First-principles data

Q: What does DFT-HSE06 give for an O vacancy with added NH near the interface of amorphous HfO2 on amorphous In2O3 (1.3 Å into the amorphous In2O3 from interface 1) (remark: one site in one model; a metastable level; the glass itself may hold the carrier; this method missed its lab check)?
A: The transition level above valence band of amorphous In2O3 (+1/0) is 1.33 eV.